{"compound": "superlattice built from repeated rutile TiO2/HfO2 (100) bilayers", "system": "1 and 3 cation planes in turn, stress-free, space group P2, the ideal rutile cell's axes, single domain at 0 K and fixed strain", "method": "PBEsol", "remark": "the same calculation in r2SCAN+rVV10 missed its lab check; undoped rutile TiO2 comes out much too soft", "finite-field dielectric constant along the stacking direction between ±1 MV/cm": 30.0, "change in cross-plane polarization from 0 to 1 MV/cm [μC cm⁻²]": 2.57, "dielectric energy density under a field of 1 MV/cm applied normal to the layers [J/cm³]": 1.29}
{"compound": "TiO2:Mg,Sb (rutile, 1 Mg_Ti + 2 Sb_Ti in 8 f.u.)", "system": "lowest-energy config. found, zero-stress cell, s.g. Imm2, ideal-rutile axes a ≤ b, monodomain, const. strain, 0 K", "method": "r2SCAN+rVV10 with PBEsol's Born charges and ε∞", "remark": "this method missed its lab check; the cell is polar, so this may be a frozen ferroelectric's response; undoped rutile TiO2 comes out much too soft", "secant permittivity along b between ±1 MV/cm": 89.6, "P(1 MV/cm) − P(0) along b [μC cm⁻²]": 7.85, "stored energy density at 1 MV/cm along the b axis [J/cm³]": 3.46}
{"compound": "rutile TiO2 with 2 Al for Ti and 1 O vacancy in 8 formula units", "system": "lowest arrangement found, (101) film at +1% biaxial strain, space group P1, the ideal rutile cell's axes, single domain at 0 K and fixed strain", "method": "r2SCAN+rVV10 with PBEsol's Born charges and ε∞", "remark": "this method missed its lab check; undoped rutile TiO2 comes out much too soft", "effective out-of-plane k value over ±1 MV/cm": 59.5, "out-of-plane polarization change ΔP⊥ under a field of 1 MV/cm applied in the stiffer sense [μC cm⁻²]": 5.07, "out-of-plane Wst at 1 MV/cm (stiffer field polarity) [J/cm³]": 2.49}
{"compound": "perovskite compound CaZrO3", "system": "(001)-oriented film under 0% biaxial strain, Pnma phase, pseudocubic axes with a ≤ b, single domain, constant strain, T = 0 K", "method": "PBEsol", "remark": "not checked against measurements", "effective out-of-plane k value over ±1 MV/cm": 31.4, "induced polarization along the film normal at E = 1 MV/cm [μC cm⁻²]": 2.69, "stored energy density at an out-of-plane field of 1 MV/cm [J/cm³]": 1.34}
{"compound": "rutile TiO2 with 1 Bi for Ti and 1 interstitial H in 8 formula units", "system": "lowest arrangement found, stress-free, space group P1, the ideal rutile cell's axes a ≤ b, single domain at 0 K and fixed strain", "method": "LDA", "remark": "the same calculation in r2SCAN+rVV10 missed its lab check; the cell is polar, so this may be a frozen ferroelectric's response; undoped rutile TiO2 comes out much too soft", "large-signal permittivity along c over ±1 MV/cm": 74.3, "change in c-axis polarization on applying 1 MV/cm along c with the stiffer polarity [μC cm⁻²]": 6.48, "electrostatic energy density stored under a c-axis field of 1 MV/cm in the stiffer sense [J/cm³]": 3.23, "change in c-axis polarization on applying 1 MV/cm along c with the softer polarity [μC cm⁻²]": 6.50, "stored energy density at 1 MV/cm along c (softer field polarity) [J/cm³]": 3.24}
{"compound": "Ruddlesden-Popper Sr4Zr3O10", "system": "stress-free, space group P21/c, the ideal Ruddlesden-Popper cell's axes a ≤ b, single domain at 0 K and fixed strain", "method": "LDA", "remark": "not checked against measurements; the Ruddlesden-Popper cell can't hold tilts that may lower it", "secant permittivity along b between ±1 MV/cm": 30.3, "P(1 MV/cm) − P(0) along b [μC cm⁻²]": 2.60, "stored energy density at 1 MV/cm along the b axis [J/cm³]": 1.31}
{"compound": "anatase TiO2 supercell of 16 formula units with 1 Al and 1 Ta substituting for Ti", "system": "lowest arrangement found, stress-free, space group Pmm2, the ideal anatase cell's axes a ≤ b, single domain at 0 K and fixed strain", "method": "r2SCAN+rVV10 with PBEsol's Born charges and ε∞", "remark": "this method missed its lab check", "secant permittivity along b between ±1 MV/cm": 49.8, "P(1 MV/cm) − P(0) along b [μC cm⁻²]": 4.32, "stored energy density at 1 MV/cm along the b axis [J/cm³]": 2.15}
{"compound": "anatase TiO2 with 1 Al for Ti and 1 Sb for Ti in 16 formula units", "system": "lowest arrangement found, stress-free, space group Pmm2, the ideal anatase cell's axes a ≤ b, single domain at 0 K and fixed strain", "method": "LDA", "remark": "the same calculation in r2SCAN+rVV10 missed its lab check", "secant permittivity along b between ±1 MV/cm": 43.3, "P(1 MV/cm) − P(0) along b [μC cm⁻²]": 3.75, "stored energy density at 1 MV/cm along the b axis [J/cm³]": 1.87}
{"compound": "Hf-substituted perovskite SrTiO3 (1 Hf on Ti sites per 4 formula units)", "system": "(110) film, 0% biaxial strain, space group P1, pseudocubic axes with a ≤ b, single domain, T = 0 K, constant strain", "method": "LDA", "remark": "the same calculation in r2SCAN+rVV10 missed its lab check; for one orientation of the dopants; seems to include a switch that may be irreversible; the cell is polar, so this may be a frozen ferroelectric's response; omits the quantum motion that keeps real SrTiO3 non-polar", "effective out-of-plane k value over ±1 MV/cm": 208, "out-of-plane polarization change ΔP⊥ under a field of 1 MV/cm applied in the stiffer sense [μC cm⁻²]": 8.81, "out-of-plane Wst at 1 MV/cm (stiffer field polarity) [J/cm³]": 3.84}
{"compound": "a (001) superlattice of rutile TiO2 and HfO2", "system": "5 and 1 cation planes in turn, stress-free, space group C2/m, the ideal rutile cell's axes a ≤ b, single domain at 0 K and fixed strain", "method": "LDA", "remark": "the same calculation in r2SCAN+rVV10 missed its lab check; the rutile cell can't hold a distortion that may lower it; undoped rutile TiO2 comes out much too soft", "finite-field dielectric constant along the stacking direction between ±1 MV/cm": 235, "change in cross-plane polarization from 0 to 1 MV/cm [μC cm⁻²]": 20.70, "dielectric energy density under a field of 1 MV/cm applied normal to the layers [J/cm³]": 8.73}
{"compound": "anatase TiO2 supercell of 8 formula units with 1 Y and 1 P substituting for Ti", "system": "lowest-energy configuration found, relaxed at zero stress, space group Cm, ideal anatase axes a ≤ b, single domain, clamped, 0 K", "method": "LDA", "remark": "the same calculation in r2SCAN+rVV10 missed its lab check; the anatase cell is partly reconstructed", "secant permittivity along b between ±1 MV/cm": 32.2, "field-induced polarization at 1 MV/cm along the b axis, for the stiffer field polarity [μC cm⁻²]": 2.75, "charged energy density for a b-axis field of 1 MV/cm with the dielectrically stiffer polarity [J/cm³]": 1.36, "field-induced polarization at 1 MV/cm along b in the softer sense [μC cm⁻²]": 2.77, "dielectric energy density at 1 MV/cm applied in the more easily polarised sense of the b axis [J/cm³]": 1.38}
{"compound": "anatase TiO2 supercell of 16 formula units with 1 Ga and 1 P substituting for Ti", "system": "lowest in energy of the arrangements tried, relaxed to σij = 0, P1 space group, ideal anatase frame with a ≤ b, one domain, fixed-strain response at 0 K", "method": "LDA", "remark": "the same calculation in r2SCAN+rVV10 missed its lab check; the cell is polar, so this may be a frozen ferroelectric's response", "secant permittivity along b between ±1 MV/cm": 42.3, "field-induced polarization at 1 MV/cm along the b axis, for the stiffer field polarity [μC cm⁻²]": 3.64, "charged energy density for a b-axis field of 1 MV/cm with the dielectrically stiffer polarity [J/cm³]": 1.81, "field-induced polarization at 1 MV/cm along b in the softer sense [μC cm⁻²]": 3.67, "dielectric energy density at 1 MV/cm applied in the more easily polarised sense of the b axis [J/cm³]": 1.83}
{"compound": "anatase TiO2 supercell of 8 formula units with 1 Ti replaced by La and 1 Li added interstitially", "system": "lowest in energy of the arrangements tried, relaxed to σij = 0, P1 space group, ideal anatase frame with a ≤ b, one domain, fixed-strain response at 0 K", "method": "LDA", "remark": "the same calculation in r2SCAN+rVV10 missed its lab check; the cell is polar, so this may be a frozen ferroelectric's response", "secant permittivity along b between ±1 MV/cm": 54.1, "field-induced polarization at 1 MV/cm along the b axis, for the stiffer field polarity [μC cm⁻²]": 4.35, "charged energy density for a b-axis field of 1 MV/cm with the dielectrically stiffer polarity [J/cm³]": 2.14, "field-induced polarization at 1 MV/cm along b in the softer sense [μC cm⁻²]": 5.04, "dielectric energy density at 1 MV/cm applied in the more easily polarised sense of the b axis [J/cm³]": 2.65}
{"compound": "perovskite-phase SrTiO3 with La occupying 1 of the Sr sites and Al occupying 1 of the Ti sites in 4 formula units", "system": "lowest-energy configuration found, (001) film under -2% biaxial strain, space group P2, pseudocubic axes with a ≤ b, single domain, constant strain, 0 K", "method": "LDA", "remark": "the same calculation in r2SCAN+rVV10 missed its lab check; for one orientation of the dopants; omits the quantum motion that keeps real SrTiO3 non-polar", "effective out-of-plane k value over ±1 MV/cm": 66.2, "out-of-plane polarization change ΔP⊥ under a field of 1 MV/cm applied in the stiffer sense [μC cm⁻²]": 5.72, "out-of-plane Wst at 1 MV/cm (stiffer field polarity) [J/cm³]": 2.78}
{"compound": "layered Ruddlesden-Popper perovskite Sr2TiO4", "system": "(001) film at -3% biaxial strain, space group Cmce, the ideal Ruddlesden-Popper cell's axes a ≤ b, single domain at 0 K and fixed strain", "method": "PBEsol", "remark": "the same calculation in r2SCAN+rVV10 missed its lab check", "effective out-of-plane k value over ±1 MV/cm": 24.2, "induced polarization along the film normal at E = 1 MV/cm [μC cm⁻²]": 2.06, "stored energy density at an out-of-plane field of 1 MV/cm [J/cm³]": 1.02}
{"compound": "perovskite compound BaTiO3", "system": "(111) film at 0% biaxial strain, space group Cm, pseudocubic axes a ≤ b ≤ c, single domain at 0 K and fixed strain", "method": "r2SCAN+rVV10 with PBEsol's Born charges and ε∞", "remark": "this method missed its lab check; functionals give different space groups; the cell is polar, so this may be a frozen ferroelectric's response", "effective out-of-plane k value over ±1 MV/cm": 62.2, "out-of-plane polarization change ΔP⊥ under a field of 1 MV/cm applied in the stiffer sense [μC cm⁻²]": 4.98, "out-of-plane Wst at 1 MV/cm (stiffer field polarity) [J/cm³]": 2.48}
{"compound": "SrTiO3 perovskite with 2 Y on Sr sites and 1 strontium vacancy per 8 f.u.", "system": "lowest arrangement found, stress-free, space group Pmm2, pseudocubic axes a ≤ b ≤ c, single domain at 0 K and fixed strain", "method": "r2SCAN+rVV10 with PBEsol's Born charges and ε∞", "remark": "this method missed its lab check; the cell is polar, so this may be a frozen ferroelectric's response; omits the quantum motion that keeps real SrTiO3 non-polar", "secant permittivity along b between ±1 MV/cm": 76.7, "P(1 MV/cm) − P(0) along b [μC cm⁻²]": 6.71, "stored energy density at 1 MV/cm along the b axis [J/cm³]": 3.26}
{"compound": "TiO2 in its rutile form", "system": "(101) film at -1% biaxial strain, space group P21/c, the ideal rutile cell's axes, single domain at 0 K and fixed strain", "method": "LDA", "remark": "the same calculation in r2SCAN+rVV10 missed its lab check; undoped rutile TiO2 comes out much too soft", "effective out-of-plane k value over ±1 MV/cm": 220, "induced polarization along the film normal at E = 1 MV/cm [μC cm⁻²]": 19.42, "stored energy density at an out-of-plane field of 1 MV/cm [J/cm³]": 8.95}
{"compound": "Si-doped rutile TiO2 (1 Si replacing Ti in 8 formula units)", "system": "(101) layer strained to match IrO2 in plane, space group P-1, indexed on the ideal rutile cell, single domain, fixed lattice vectors, 0 K", "method": "r2SCAN+rVV10 with PBEsol's Born charges and ε∞", "remark": "this method missed its lab check; undoped rutile TiO2 comes out much too soft", "effective out-of-plane k value over ±1 MV/cm": 110, "induced polarization along the film normal at E = 1 MV/cm [μC cm⁻²]": 9.65, "stored energy density at an out-of-plane field of 1 MV/cm [J/cm³]": 4.73}
{"compound": "rutile TiO2 supercell (8 formula units) containing 1 interstitial H plus 1 Al substituting for Ti", "system": "lowest-energy configuration found, (001) film under +2% biaxial strain, space group P1, ideal rutile axes with a ≤ b, single domain, constant strain, 0 K", "method": "r2SCAN+rVV10 with PBEsol's Born charges and ε∞", "remark": "this method missed its lab check; undoped rutile TiO2 comes out much too soft", "effective out-of-plane k value over ±1 MV/cm": 134, "out-of-plane polarization change ΔP⊥ under a field of 1 MV/cm applied in the stiffer sense [μC cm⁻²]": 11.12, "out-of-plane Wst at 1 MV/cm (stiffer field polarity) [J/cm³]": 5.22}
{"compound": "layered Ruddlesden-Popper perovskite Sr2TiO4", "system": "(001) film clamped to the lattice of LaNiO3, space group I4/mmm, the ideal Ruddlesden-Popper cell's axes a ≤ b, single domain at 0 K and fixed strain", "method": "LDA", "remark": "the same calculation in r2SCAN+rVV10 missed its lab check", "effective out-of-plane k value over ±1 MV/cm": 21.5, "induced polarization along the film normal at E = 1 MV/cm [μC cm⁻²]": 1.82, "stored energy density at an out-of-plane field of 1 MV/cm [J/cm³]": 0.91}
{"compound": "perovskite SrTiO3 with 1 Ba for Sr in 4 formula units", "system": "(001) film clamped to the lattice of SrVO3, space group Cmm2, pseudocubic axes a ≤ b, single domain at 0 K and fixed strain", "method": "r2SCAN+rVV10 with PBEsol's Born charges and ε∞", "remark": "this method missed its lab check; for one orientation of the dopants; the cell is polar, so this may be a frozen ferroelectric's response; omits the quantum motion that keeps real SrTiO3 non-polar", "effective out-of-plane k value over ±1 MV/cm": 38.4, "out-of-plane polarization change ΔP⊥ under a field of 1 MV/cm applied in the stiffer sense [μC cm⁻²]": 3.29, "out-of-plane Wst at 1 MV/cm (stiffer field polarity) [J/cm³]": 1.65}
{"compound": "superlattice built from repeated rutile TiO2/ZrO2 (110) bilayers", "system": "alternating 2 and 2 cation planes, relaxed to zero stress, space group P-1, ideal rutile axes with a ≤ b, single-domain response at constant strain and 0 K", "method": "r2SCAN+rVV10 with PBEsol's Born charges and ε∞", "remark": "this method missed its lab check; undoped rutile TiO2 comes out much too soft", "finite-field dielectric constant along the stacking direction between ±1 MV/cm": 50.5, "change in cross-plane polarization from 0 to 1 MV/cm [μC cm⁻²]": 4.38, "dielectric energy density under a field of 1 MV/cm applied normal to the layers [J/cm³]": 2.17}
{"compound": "perovskite SrTiO3 with 1 Ba for Sr in 4 formula units", "system": "(110) film at -2% biaxial strain, space group Pmm2, pseudocubic axes a ≤ b, single domain at 0 K and fixed strain", "method": "PBEsol", "remark": "the same calculation in r2SCAN+rVV10 missed its lab check; functionals disagree on how polar it is; for one orientation of the dopants; seems to include a switch that may be irreversible; the cell is polar, so this may be a frozen ferroelectric's response; omits the quantum motion that keeps real SrTiO3 non-polar", "effective out-of-plane k value over ±1 MV/cm": 361, "out-of-plane polarization change ΔP⊥ under a field of 1 MV/cm applied in the stiffer sense [μC cm⁻²]": 8.48, "out-of-plane Wst at 1 MV/cm (stiffer field polarity) [J/cm³]": 4.12}